Calculated properties

crystal; symmetry; functional; calculated band gap by G0W0, before the exciton [eV]
LaZrSbO₆; P312; G₀W₀@r2SCAN, before the exciton; 5.84
lithium sulfate (Li₂SO₄); P2₁/c; G₀W₀@r2SCAN, before the exciton; 9.90
Tl₃GeTe₃; P-1; G₀W₀@r2SCAN, before the exciton; 1.41
SrAlSiN₃; Cc; G₀W₀@r2SCAN, before the exciton; 5.30
wurtzite magnesium selenide; P6₃mc; G₀W₀@r2SCAN, before the exciton; 4.59
ordered Mg₀.₂₅Hg₀.₇₅S; P-43m; G₀W₀@r2SCAN, before the exciton; 1.44
ordered Sc₀.₅Ga₀.₅N; Pmc2₁; G₀W₀@r2SCAN, before the exciton; 3.74
Y₃GaO₆; Cmc2₁; G₀W₀@r2SCAN, before the exciton; 6.07